Within r²SCAN with HSE06 band edges, the Gd_Zn defect in ordered Mg0.25Zn0.75S in No. 121 (Wyckoff position 4d (0, 0.5, 0.25)) is found to have a PL FWHM (300 K, hole capture, initial charge 0) of 0.42 eV.

Within r²SCAN, a dilute solid solution of gallium in Ta1 W7 in No. 229 (remark: it replaces W; with a chemical potential of 0.0 eV for the replaced atom) is found to have a heat of solution with respect to the pure elemental solute of 0.90 eV.

the (201) Al1 Ca8 Ga2 surface in No. 12 (top layer Ca, then 2 Ca) was studied in r²SCAN, where its γ_surf equals 0.56 J/m2.

The K_Ba defect in Al1 Ba1 Ga1 Te4 in No. 125 (under the most favorable growth conditions for the defect) was studied in r²SCAN+rVV10 with HSE06 band edges, where its formation energy E_f of the defect with charge 0 for a Fermi level at the top of the valence band equals 0.97 eV and its formation energy E_f of the defect with charge -1 for a Fermi level at the top of the valence band equals 1.04 eV.

The (100) surface of MgZnS2 in Pmc21 (ending in MgS over ZnS, from the bulk band edges) was studied in HSE06, where its EA equals 2.73 eV.

the (112) Cl4 Gd1 Li1 surface in No. 88 (top layer half a layer of Cl, then Cl, half a layer of Cl and Cl) was studied in r²SCAN, where its γ_surf equals 0.26 J/m2.

the (0001) Al4 Ce1 Ge2 Pt1 surface in No. 166 (top layer Al, then Ge) was studied in r²SCAN, where its WF equals 4.09 eV.

Within HSE06, the (010) ordered Mg0.5Zn0.5Se surface in No. 31 (top layer ZnSe, then MgSe, from the bulk band edges) is found to have an EA of 3.81 eV.